Simulation summary

pristine (001) facet of C54-type TiSi2, surface Ti atom (bonded to 7 Si, and to N of the adsorbate; level with the adsorbate-free surface's top heavy atom) beside intact adsorbed aniline, coverage 0.64 × 10¹⁴ cm⁻²; r2SCAN ΔSCF on r2SCAN+rVV10 geometries (remark: its lab check passed, but had no case like this; the thin slab distorts; the surface is metastable, as it has a lower form; its calibration, in a metal, may not carry over; a bond of the surface opens); Ti 2p3/2 core-level binding energy (CLBE, Fermi-level reference, aligned to one measured peak) 453.92 eV
clean TiN(100) surface, surface Ti atom (bonded to 5 N, and to F of the adsorbate; 0.1 Å above the adsorbate-free surface's top heavy atom; one of 3 alike) beside reacted NF3 (split into N (on N and Ti) and 3 × F (on Ti)), coverage 0.86 × 10¹⁴ cm⁻²; PBEsol ΔSCF on r2SCAN+rVV10 geometries (remark: its lab check passed, but had no case like this; its calibration, in a metal, may not carry over; other products may be lower); Ti 2p3/2 core-level binding energy (CLBE, Fermi-level reference, aligned to one measured peak) 455.59 eV
fluorinated anatase TiO2(101), with 5.2 terminal F and 5.2 bridging F per nm²; r2SCAN ΔSCF on r2SCAN+rVV10 geometries (remark: its lab check passed, but had no case like this; its calibration, in a metal, may not carry over); bulk-like Ti 2p3/2 binding energy at about 8 Å depth (vacuum-level reference, calibrated using one measured line) 465.16 eV
stack of ZrO2 (monoclinic, (010) orientation) between TiN(001) electrodes with its oxygen content raised by 5.5 atoms/nm², added Ti atom (bonded to 6 O at 1.88 to 2.11 Å; 3.1 Å into the monoclinic ZrO2(010) from the electrode's outer plane) at Ti on Zr's site (3.0 Å into the monoclinic ZrO2(010) from the electrode's outer plane) in a stack; PBEsol ΔSCF on r2SCAN geometries (remark: atoms' shifts narrowly missed their lab check; one small model of the interface; a final state screened by an electron from the metal, up to 1 eV under the poorly screened one); Ti 2p3/2 core-electron binding energy (CEBE) from the Fermi level, with one-line calibration to experiment 457.06 eV; Ti 2p core-electron binding energy (CEBE) minus its mean inside the electrode without the defect 1.57 eV; initial-state Ti 2p CLS vs. the mean electrode-interior line without the defect 1.52 eV; Ti 2p CLS, final-state part (ref. electrode interior mean, no defect) 0.05 eV
bare (0001)-oriented ruthenium surface, Ti atom (in Cl3Ti; bonded to 3 Cl, and to Ru of the surface) of the adsorbed product of the step TiCl4 → TiCl3* + Cl*, coverage 0.99 × 10¹⁴ cm⁻²; RPBE ΔSCF on r2SCAN+rVV10 geometries (remark: its lab check passed, but had no case like this; its calibration, in a metal, may not carry over; the product may have lower forms; less sure for a transition metal in a compound); Ti 2p3/2 core-level binding energy (CLBE, Fermi-level reference, aligned to one measured peak) 454.55 eV
bare (110)-oriented molybdenum surface, Ti atom (in Cl2Ti; bonded to 2 Cl, and to 4 Mo of the surface) of the adsorbed product of the step TiCl3* → TiCl2* + Cl* (earlier: TiCl4 dissociates at its bond to Cl), coverage 0.89 × 10¹⁴ cm⁻²; RPBE ΔSCF on r2SCAN+rVV10 geometries (remark: its lab check passed, but had no case like this; its calibration, in a metal, may not carry over; the product may have lower forms; less sure for a transition metal in a compound); Ti 2p3/2 core-level binding energy (CLBE, Fermi-level reference, aligned to one measured peak) 453.87 eV
gaseous bis(cyclopentadienyl)dimethyltitanium (TiCp2Me2), Ti atom (bonded to 12 C), isolated molecule; HSE06 ΔSCF on r2SCAN+rVV10 geometries (remark: its calibration, in a metal, may not carry over; less sure for a transition metal in a compound); E_B(Ti 2p3/2) (E_vac = 0, calibrated to one experimental line) 460.70 eV
monoclinic HfO2(010) between TiN(001) electrodes with 7.5 more O per nm², Ti atom (bonded to 6 N at 2.08 to 2.14 Å; 4.4 Å into the electrode from the electrode's outer plane) in a stack; LAK ΔSCF on r2SCAN geometries (remark: atoms' shifts narrowly missed their lab check; one small model of the interface); Ti 2p3/2 core-electron binding energy (CEBE) from the Fermi level, with one-line calibration to experiment 455.03 eV; Ti 2p core-level shift relative to the mean binding energy inside the electrode 0.01 eV
β-Si3N4 (0001) with surface densities of 6.0 nm⁻² for NH2 and 6.0 nm⁻² for NH, Ti atom (in C6H23HfN6Ti; bonded to 5 N) of the adsorbed product of the step Hf-N-H* + Ti(NMe2)4 → Hf-N-Ti(NMe2)3* + HNMe2 (earlier: HfCl4 binds at N-H and loses Cl as HCl, then NH3 replaces the grafted group's Cl with NH2, releasing HCl (three times)), coverage 0.67 × 10¹⁴ cm⁻²; PBEsol ΔSCF on r2SCAN+rVV10 geometries (remark: its lab check passed, but had no case like this; its calibration, in a metal, may not carry over; the product may have lower forms; less sure for a transition metal in a compound); Ti 2p3/2 BE (vs. E_vac of the adsorbate-free surface, one-point calibration to experiment) 458.79 eV
hydroxylated α-Al2O3(0001), with 15.3 bridging OH per nm², Ti atom (bonded to 4 I, and to 3 O of the surface) of intact adsorbed TiI4, coverage 0.73 per nm²; r2SCAN ΔSCF on r2SCAN+rVV10 geometries (remark: its lab check passed, but had no case like this; its calibration, in a metal, may not carry over; less sure, as electrons probably drifted into a level that the hole pulls down; less sure for a transition metal in a compound); Ti 2p3/2 BE (vs. E_vac of the adsorbate-free surface, one-point calibration to experiment) 461.30 eV
α-cristobalite SiO2(101) with 4.9 single silanols per nm², Ti atom (bonded to 4 Br, and to O of the surface) of intact adsorbed TiBr4, coverage 0.61 per nm²; HSE06 ΔSCF on r2SCAN+rVV10 geometries (remark: its lab check passed, but had no case like this; its calibration, in a metal, may not carry over; less sure for a transition metal in a compound); Ti 2p3/2 BE (vs. E_vac of the adsorbate-free surface, one-point calibration to experiment) 463.52 eV